Computed values

Q: What does MS-B86bl give for Hf6CNO [P312]?
A: The density of states within about 0.2 eV of the Fermi level is 0.645 states/eV per atom.

Q: What does MS1 give for IrCuAl2 [Fm-3m]?
A: The density of states within about 0.2 eV of the Fermi level is 0.352 states/eV per atom and the mean Fermi velocity is 8.336 10⁵ m/s.

Task: estimate the r2SCAN+rVV10 result for ScMnAsO [P4/nmm] (+1% biaxial strain in the (001) plane).
Answer: density of states within about 0.2 eV of the Fermi level 0.485 states/eV per atom, spin polarisation near the Fermi level 21.63 %, largest spin moment on one atom 3.431 μB, energy relative to the unstrained cell 1.455 meV/atom and mean in-plane stress, positive in tension 1.619 GPa

Q: What does HSE03 give for NbRu2Ni [P4/mmm]?
A: The density of states within about 0.2 eV of the Fermi level is 0.590 states/eV per atom and the mean Fermi velocity is 5.775 10⁵ m/s.

Task: estimate the HSE06 hybrid DFT result for Zr3Zn [Pm-3n].
Answer: density of states within about 0.2 eV of the Fermi level 0.774 states/eV per atom

Task: estimate the GGA-PBEsol result for ZnCu3 [Fm-3m].
Answer: density of states within about 0.2 eV of the Fermi level 0.291 states/eV per atom and mean Fermi velocity 11.63 10⁵ m/s

Q: What does WC give for NbZn6Sn [P4/mmm]?
A: The density of states within about 0.2 eV of the Fermi level is 0.399 states/eV per atom.

Task: estimate the r2SCAN+SOC result for B5P3BiSb [R3m].
Answer: density of states within about 0.2 eV of the Fermi level 0.066 states/eV per atom

Q: What does rev-vdW-DF2 give for Cd3Sb2 [P-3m1] (fixed In3Sb2 cell)?
A: The density of states within about 0.2 eV of the Fermi level is 0.477 states/eV per atom.

Q: What does WC give for Hf2TaRu [P4/mmm]?
A: The density of states within about 0.2 eV of the Fermi level is 0.893 states/eV per atom and the mean Fermi velocity is 4.299 10⁵ m/s.

Task: estimate the GGA-PBEsol result for Au3In [Pmmn] (-1.5% biaxial strain in the (001) plane).
Answer: density of states within about 0.2 eV of the Fermi level 0.293 states/eV per atom, energy relative to the unstrained cell 4.449 meV/atom and mean in-plane stress, positive in tension -2.510 GPa

Task: estimate the MS2 result for Nb2MoPt [Fm-3m].
Answer: density of states within about 0.2 eV of the Fermi level 1.221 states/eV per atom and mean Fermi velocity 3.383 10⁵ m/s

Q: What does GGA-PBEsol give for NbCo2B2 [I4/mmm]?
A: The density of states within about 0.2 eV of the Fermi level is 0.648 states/eV per atom, the shear modulus (Hill average) is 188.7 GPa, the Young's modulus (Hill average) is 469.0 GPa, the elastic constant C11 is 494.3 GPa, the elastic constant C12 is 215.1 GPa and the elastic constant C13 is 199.7 GPa.

Task: estimate the optB88-vdW result for TiPt2S2Se4 [P3m1] (under biaxial strain of -1% in the (0001) plane).
Answer: density of states within about 0.2 eV of the Fermi level 0.229 states/eV per atom

Q: What does r2SCAN+SOC give for Ba2Au4ZnGaIn2 [C222] (under biaxial strain of -1% in the (001) plane)?
A: The density of states within about 0.2 eV of the Fermi level is 0.530 states/eV per atom, the energy relative to the unstrained cell is 0.819 meV/atom and the mean in-plane stress, positive in tension is -0.492 GPa.

Task: estimate the DFT-LDA result for Ti5In [P-62m] (under biaxial strain of -1% in the (0001) plane).
Answer: density of states within about 0.2 eV of the Fermi level 0.996 states/eV per atom

Q: What does WC give for MnGa2 [P4/mmm]?
A: The density of states within about 0.2 eV of the Fermi level is 0.449 states/eV per atom, the mean Fermi velocity is 4.206 10⁵ m/s, the spin polarisation near the Fermi level is -2.70 % and the largest spin moment on one atom is 1.637 μB.

Q: What does r2SCAN-L give for PtTe2 [P-3m1] (+1% uniaxial strain along [11-20], other dimensions held)?
A: The density of states within about 0.2 eV of the Fermi level is 0.397 states/eV per atom, the mean Fermi velocity is 4.678 10⁵ m/s, the energy relative to the unstrained cell is 1.059 meV/atom and the uniaxial stress, positive in tension is 1.331 GPa.

Task: estimate the DFT-LDA result for WRhPtNi [I-4m2].
Answer: density of states within about 0.2 eV of the Fermi level 0.646 states/eV per atom and mean Fermi velocity 3.998 10⁵ m/s

Q: What does GGA-PBEsol give for MoRhPt [I4mm]?
A: The density of states within about 0.2 eV of the Fermi level is 0.778 states/eV per atom, the mean Fermi velocity is 4.996 10⁵ m/s, the shear modulus (Hill average) is 140.4 GPa, the Young's modulus (Hill average) is 361.8 GPa, the elastic constant C11 is 519.7 GPa and the elastic constant C12 is 115.6 GPa.

Q: What does DFT-LDA give for HfTiZnCu [P4mm] (fixed HfTiAuCu cell)?
A: The density of states within about 0.2 eV of the Fermi level is 0.425 states/eV per atom and the mean Fermi velocity is 4.308 10⁵ m/s.

Q: What does HSE06 hybrid DFT give for YPd2Al3 [P6/mmm] (under biaxial strain of +1.5% in the (10-10) plane)?
A: The density of states within about 0.2 eV of the Fermi level is 0.362 states/eV per atom, the energy relative to the unstrained cell is 5.770 meV/atom and the mean in-plane stress, positive in tension is 3.470 GPa.

Q: What does r2SCAN meta-GGA give for Ba2Li3Al [Cm] (fixed Ba2Zn3Al cell) (remark: doubtful: the average over energy may be far from the value at the Fermi level itself, and can even change the other way)?
A: The density of states within about 0.2 eV of the Fermi level is 0.561 states/eV per atom.

Q: What does WC give for Pd4SnBi [F-43m]?
A: The density of states within about 0.2 eV of the Fermi level is 1.093 states/eV per atom.

Q: What does r2SCAN+rVV10 give for Hf3TaNi2 [Fmm2]?
A: The density of states within about 0.2 eV of the Fermi level is 0.799 states/eV per atom.

Task: estimate the DFT-LDA result for VMoPt4 [Pmmm].
Answer: density of states within about 0.2 eV of the Fermi level 0.667 states/eV per atom

Q: What does GGA-PBEsol give for Zr2Ta3Ir [R-3m]?
A: The density of states within about 0.2 eV of the Fermi level is 0.481 states/eV per atom, the shear modulus (Hill average) is 80.53 GPa, the Young's modulus (Hill average) is 211.9 GPa, the elastic constant C11 is 287.7 GPa, the elastic constant C12 is 117.5 GPa and the elastic constant C13 is 153.2 GPa.

Q: What does SCAN give for Pb3Ge5 [Amm2] (under biaxial strain of +0.75% in the (010) plane)?
A: The density of states within about 0.2 eV of the Fermi level is 0.192 states/eV per atom.

Q: What does GW (G0W0@PBEsol) give for CsCl-type cobalt aluminide (+2.4% [110]/[001] shear strain)?
A: The density of states within about 0.2 eV of the Fermi level is 0.416 states/eV per atom and the mean Fermi velocity is 2.536 10⁵ m/s.

Q: What does r2SCAN+SOC give for Ta3W2 [R-3m]?
A: The density of states within about 0.2 eV of the Fermi level is 0.828 states/eV per atom.

Q: What does LDA (VWN) give for Nb3Te2 [I4/mmm] (under biaxial strain of -2% in the (001) plane)?
A: The density of states within about 0.2 eV of the Fermi level is 0.473 states/eV per atom.

Task: estimate the HSE06 hybrid DFT result for SnGe [R-3m].
Answer: density of states within about 0.2 eV of the Fermi level 0.096 states/eV per atom